Calculated properties

- SrTiO3 (perovskite), (001) film clamped to the lattice of SrNbO3, space group Ima2, pseudocubic axes a ≤ b: DFT-PBEsol (remark: not checked against measurements; omits the quantum motion that keeps real SrTiO3 non-polar) average polar displacement of Ti along a 0.149 Å, site-averaged Ti polar displacement δb 0.149 Å, mean Ti polar displacement ⟨uc⟩ 0.000 Å
- PbTiO3 (perovskite), epitaxial (001) film, -2% in-plane biaxial strain, P4mm symmetry, axes apc ≤ bpc: DFT (LDA) (remark: not checked against measurements) average polar displacement of Ti along a 0.000 Å, site-averaged Ti polar displacement δb 0.000 Å, mean Ti polar displacement ⟨uc⟩ 0.293 Å
- rutile-structured TiO2 with 2 aluminum substituted for titanium and 1 missing oxygen atom per 8 formula units, fully strained (110) epilayer on SnO2, lowest-energy configuration sampled, SG P1, axes as in ideal rutile, a ≤ b: DFT-PBEsol (remark: not checked against measurements; undoped rutile TiO2 comes out much too soft; includes local shifts around the defects) average polar displacement of Ti along a 0.003 Å, site-averaged Ti polar displacement δb 0.034 Å, mean Ti polar displacement ⟨uc⟩ 0.093 Å
- rutile TiO2, (100) film strained 25% of the way to the lattice of IrO2, space group P42nm, the ideal rutile cell's axes: DFT-PBEsol (remark: not checked against measurements; functionals disagree on whether it's polar; undoped rutile TiO2 comes out much too soft) average polar displacement of Ti along a 0.000 Å, site-averaged Ti polar displacement δb 0.000 Å, mean Ti polar displacement ⟨uc⟩ 0.091 Å
- rutile-structured TiO2 with 1 magnesium substituted for titanium and 1 missing oxygen atom per 8 formula units, most stable configuration found, (101)-oriented film pseudomorphic on IrO2, P1 symmetry, axes of the ideal rutile cell: DFT-PBEsol (remark: not checked against measurements; for one orientation of the dopants; undoped rutile TiO2 comes out much too soft; includes local shifts around the defects) average polar displacement of Ti along a 0.005 Å, site-averaged Ti polar displacement δb 0.004 Å, mean Ti polar displacement ⟨uc⟩ 0.095 Å
- rutile-phase TiO2 containing 2 La and 1 Mo in place of Ti atoms per 8 formula units, most stable of the configurations tested, unstressed P1 structure, axes as in ideal rutile with a ≤ b: r2SCAN+rVV10 (remark: not checked against measurements; the rutile cell is partly reconstructed; undoped rutile TiO2 comes out much too soft; includes local shifts around the defects) average polar displacement of Ti along a 0.060 Å, site-averaged Ti polar displacement δb 0.083 Å, mean Ti polar displacement ⟨uc⟩ 0.246 Å
- rutile-structured TiO2 with 1 magnesium substituted for titanium and 1 missing oxygen atom per 12 formula units, most favorable arrangement found, cell and ions relaxed, space group Pm, axes referred to ideal rutile, a ≤ b: r2SCAN+rVV10 (remark: not checked against measurements; undoped rutile TiO2 comes out much too soft; includes local shifts around the defects) average polar displacement of Ti along a 0.002 Å, site-averaged Ti polar displacement δb 0.002 Å, mean Ti polar displacement ⟨uc⟩ 0.061 Å
- anatase TiO2 with 1 Al for Ti and 1 P for Ti in 16 formula units, lowest arrangement found, stress-free, space group P1, the ideal anatase cell's axes a ≤ b: DFT-PBEsol (remark: not checked against measurements; includes local shifts around the defects) average polar displacement of Ti along a 0.009 Å, site-averaged Ti polar displacement δb 0.006 Å, mean Ti polar displacement ⟨uc⟩ 0.006 Å
- SrTiO3 (perovskite, 8 f.u. cell, 3 La in place of Sr, 3 Al in place of Ti), stress-free P1 structure, one SQS configuration, axes of the pseudocubic cell with a ≤ b ≤ c: DFT (LDA) (remark: not checked against measurements; omits the quantum motion that keeps real SrTiO3 non-polar; includes local shifts around the defects) average polar displacement of Ti along a 0.003 Å, site-averaged Ti polar displacement δb 0.004 Å, mean Ti polar displacement ⟨uc⟩ 0.018 Å, ionic polarization calculated from formal charges 0.6 μC/cm²
- SrTiO3 (perovskite, 4 f.u.) with 1 La-for-Sr and 1 Na-for-Sr substitutions, lowest arrangement found, stress-free, space group Amm2, pseudocubic axes a ≤ b ≤ c: DFT (LDA) (remark: not checked against measurements; functionals disagree on how polar it is; omits the quantum motion that keeps real SrTiO3 non-polar; includes local shifts around the defects) average polar displacement of Ti along a 0.000 Å, site-averaged Ti polar displacement δb 0.000 Å, mean Ti polar displacement ⟨uc⟩ 0.009 Å
- rutile TiO2/HfO2 (100) superlattice, 3/3 cation-plane sequence, zero-stress P2 structure, undistorted rutile reference frame: DFT-PBEsol (remark: not checked against measurements; undoped rutile TiO2 comes out much too soft) average polar displacement of Ti along a 0.000 Å, site-averaged Ti polar displacement δb 0.000 Å, mean Ti polar displacement ⟨uc⟩ 0.225 Å
- rutile TiO2/HfO2 (110) superlattice, alternating 1 and 3 cation layers, stress-free, space group Pm, axes of the ideal rutile cell with a ≤ b: DFT (LDA) (remark: not checked against measurements; undoped rutile TiO2 comes out much too soft) average polar displacement of Ti along a 0.134 Å, site-averaged Ti polar displacement δb 0.134 Å, mean Ti polar displacement ⟨uc⟩ 0.063 Å
- rutile-phase TiO2 containing 2 In and 1 W in place of Ti atoms per 8 formula units, Imm2 symmetry, lowest in energy of the configurations tested, relaxed at zero stress, axes as in ideal rutile (a ≤ b): DFT (LDA) (remark: not checked against measurements; undoped rutile TiO2 comes out much too soft; includes local shifts around the defects) average polar displacement of Ti along a 0.038 Å, site-averaged Ti polar displacement δb 0.038 Å, mean Ti polar displacement ⟨uc⟩ 0.000 Å
- (110)-oriented SrTiO3/BaTiO3 perovskite superlattice, 1 and 1 cation planes in turn, stress-free, space group Pm, pseudocubic axes a ≤ b: DFT-PBEsol (remark: not checked against measurements; omits the quantum motion that keeps real SrTiO3 non-polar) average polar displacement of Ti along a 0.089 Å, site-averaged Ti polar displacement δb 0.089 Å, mean Ti polar displacement ⟨uc⟩ 0.044 Å
- rutile TiO2 with 4 Ta_Ti + 1 V_Ti per 12 f.u., most stable of the configurations tested, unstressed P1 structure, axes as in ideal rutile with a ≤ b: DFT-PBEsol (remark: not checked against measurements; the rutile cell can't hold a distortion that may lower it; functionals disagree on whether it's polar; undoped rutile TiO2 comes out much too soft; includes local shifts around the defects) average polar displacement of Ti along a 0.019 Å, site-averaged Ti polar displacement δb 0.024 Å, mean Ti polar displacement ⟨uc⟩ 0.020 Å
- Ba-substituted perovskite SrTiO3 (3 Ba on Sr sites per 4 formula units), lowest arrangement found, (111) film at +2% biaxial strain, space group Pm, pseudocubic axes a ≤ b ≤ c: r2SCAN+rVV10 (remark: not checked against measurements; for one orientation of the dopants; omits the quantum motion that keeps real SrTiO3 non-polar; includes local shifts around the defects) average polar displacement of Ti along a 0.124 Å, site-averaged Ti polar displacement δb 0.125 Å, mean Ti polar displacement ⟨uc⟩ 0.125 Å
- rutile TiO2 supercell (8 formula units) containing 2 oxygen vacancies and 4 Ga substituting for Ti, most stable of the configurations tested, unstressed P1 structure, axes as in ideal rutile with a ≤ b: DFT-PBEsol (remark: not checked against measurements; the rutile cell is probably only metastable; undoped rutile TiO2 comes out much too soft; includes local shifts around the defects) average polar displacement of Ti along a 0.060 Å, site-averaged Ti polar displacement δb 0.069 Å, mean Ti polar displacement ⟨uc⟩ 0.082 Å, ionic polarization calculated from formal charges 9.6 μC/cm²
- Ruddlesden-Popper Sr3Ti2O7 with 1 Ti replaced by Zr per 2 formula units, stress-free, space group C2, the ideal Ruddlesden-Popper cell's axes a ≤ b: DFT (LDA) (remark: not checked against measurements; its symmetry isn't settled; includes local shifts around the defects) average polar displacement of Ti along a 0.000 Å, site-averaged Ti polar displacement δb 0.000 Å, mean Ti polar displacement ⟨uc⟩ 0.008 Å
- perovskite SrTiO3 with 1 N for O and 1 F for O in 8 formula units, lowest arrangement found, stress-free, space group P1, pseudocubic axes a ≤ b ≤ c: DFT (LDA) (remark: not checked against measurements; functionals disagree on how polar it is; its symmetry isn't settled; omits the quantum motion that keeps real SrTiO3 non-polar; includes local shifts around the defects) average polar displacement of Ti along a 0.009 Å, site-averaged Ti polar displacement δb 0.003 Å, mean Ti polar displacement ⟨uc⟩ 0.032 Å
- TiO2 (anatase, 8 f.u.) with Ti partially replaced by 2 Sc and 1 W, lowest in energy of the configurations sampled, Cm structure relaxed to zero stress, undistorted anatase axes a ≤ b: r2SCAN+rVV10 (remark: not checked against measurements; functionals disagree on whether it's polar; includes local shifts around the defects) average polar displacement of Ti along a 0.000 Å, site-averaged Ti polar displacement δb 0.022 Å, mean Ti polar displacement ⟨uc⟩ 0.016 Å
- Zr-substituted perovskite BaTiO3 (2 Zr on Ti sites per 8 formula units), single SQS, zero stress, space group Cm, pseudocubic a ≤ b ≤ c: DFT (LDA) (remark: not checked against measurements; includes local shifts around the defects) average polar displacement of Ti along a 0.065 Å, site-averaged Ti polar displacement δb 0.065 Å, mean Ti polar displacement ⟨uc⟩ 0.160 Å
- Ba-substituted perovskite SrTiO3 (7 Ba on Sr sites per 8 formula units), one special quasirandom structure relaxed to zero stress, space group R3m, pseudocubic a ≤ b ≤ c: DFT (LDA) (remark: not checked against measurements; omits the quantum motion that keeps real SrTiO3 non-polar; includes local shifts around the defects) average polar displacement of Ti along a 0.070 Å, site-averaged Ti polar displacement δb 0.070 Å, mean Ti polar displacement ⟨uc⟩ 0.070 Å
- CaTiO3 perovskite with 2 Y on Ca sites and 1 calcium vacancy per 8 f.u., cell relaxed to zero stress, most favorable configuration found, in space group Pm, pseudocubic coordinate system with a ≤ b ≤ c: DFT-PBEsol (remark: not checked against measurements; the perovskite cell's tilts and polarity may come from its cation order; includes local shifts around the defects) average polar displacement of Ti along a 0.000 Å, site-averaged Ti polar displacement δb 0.045 Å, mean Ti polar displacement ⟨uc⟩ 0.090 Å
- perovskite-phase SrTiO3 with Ti and O vacancies (1 and 2, respectively, per 4 formula units), zero-stress geometry with Cm symmetry, lowest-energy atomic arrangement found, axes chosen so that apc ≤ bpc ≤ cpc: DFT (LDA) (remark: not checked against measurements; functionals disagree on whether it's polar; omits the quantum motion that keeps real SrTiO3 non-polar; includes local shifts around the defects) average polar displacement of Ti along a 0.115 Å, site-averaged Ti polar displacement δb 0.050 Å, mean Ti polar displacement ⟨uc⟩ 0.000 Å
- Mg-substituted perovskite SrTiO3 (1 Mg on Sr sites per 4 formula units), stress-free, space group Pm, pseudocubic axes a ≤ b ≤ c: DFT-PBEsol (remark: not checked against measurements; omits the quantum motion that keeps real SrTiO3 non-polar; includes local shifts around the defects) average polar displacement of Ti along a 0.066 Å, site-averaged Ti polar displacement δb 0.000 Å, mean Ti polar displacement ⟨uc⟩ 0.220 Å
- 16-formula-unit anatase TiO2 cell containing 4 F_O and 1 titanium vacancy (V_Ti), most stable of the configurations tested, unstressed, C2 space group, axes in the ideal anatase setting with a ≤ b: DFT-PBEsol (remark: not checked against measurements; includes local shifts around the defects) average polar displacement of Ti along a 0.005 Å, site-averaged Ti polar displacement δb 0.005 Å, mean Ti polar displacement ⟨uc⟩ 0.000 Å, ionic polarization calculated from formal charges 1.6 μC/cm²
- SrTiO3 (perovskite, 8 f.u.) with Zn-for-Ti substitution (×1) and O vacancy (×1), cell relaxed to zero stress, most favorable configuration found, in space group Pm, pseudocubic coordinate system with a ≤ b ≤ c: DFT (LDA) (remark: not checked against measurements; omits the quantum motion that keeps real SrTiO3 non-polar; includes local shifts around the defects) average polar displacement of Ti along a 0.025 Å, site-averaged Ti polar displacement δb 0.019 Å, mean Ti polar displacement ⟨uc⟩ 0.000 Å
- CaTiO3 (perovskite, 8 f.u. cell, 1 Y in place of Ti, 1 F in place of O), zero-stress geometry in P1, lowest-energy atomic arrangement found, axes chosen so that apc ≤ bpc ≤ cpc: DFT (LDA) (remark: not checked against measurements; includes local shifts around the defects) average polar displacement of Ti along a 0.052 Å, site-averaged Ti polar displacement δb 0.046 Å, mean Ti polar displacement ⟨uc⟩ 0.013 Å
- SrTiO3 (perovskite), (110) film clamped to the lattice of SrRuO3, space group Cc, pseudocubic axes a ≤ b: DFT (LDA) (remark: not checked against measurements; functionals disagree on how polar it is; omits the quantum motion that keeps real SrTiO3 non-polar) average polar displacement of Ti along a 0.012 Å, site-averaged Ti polar displacement δb 0.012 Å, mean Ti polar displacement ⟨uc⟩ 0.007 Å
- rutile-structured TiO2 with 2 gallium substituted for titanium and 1 missing oxygen atom per 8 formula units, +2% biaxially strained (110) film, most favorable arrangement found, P1 structure, a ≤ b in the ideal rutile setting: DFT-PBEsol (remark: not checked against measurements; for one orientation of the dopants; undoped rutile TiO2 comes out much too soft; includes local shifts around the defects) average polar displacement of Ti along a 0.101 Å, site-averaged Ti polar displacement δb 0.008 Å, mean Ti polar displacement ⟨uc⟩ 0.070 Å
- SrTiO3 (perovskite, 8 f.u. cell, 1 Zn in place of Ti, 2 La in place of Sr), zero-stress geometry in P1, lowest-energy atomic arrangement found, axes chosen so that apc ≤ bpc ≤ cpc: DFT-PBEsol (remark: not checked against measurements; omits the quantum motion that keeps real SrTiO3 non-polar; includes local shifts around the defects) average polar displacement of Ti along a 0.048 Å, site-averaged Ti polar displacement δb 0.043 Å, mean Ti polar displacement ⟨uc⟩ 0.057 Å
- zirconium-alloyed rutile TiO2 containing 4 Zr in place of Ti per 8 formula units, single quasirandom supercell with Cm symmetry at zero stress, a ≤ b along the ideal rutile axes: r2SCAN+rVV10 (remark: not checked against measurements; its symmetry isn't settled; undoped rutile TiO2 comes out much too soft; includes local shifts around the defects) average polar displacement of Ti along a 0.041 Å, site-averaged Ti polar displacement δb 0.041 Å, mean Ti polar displacement ⟨uc⟩ 0.029 Å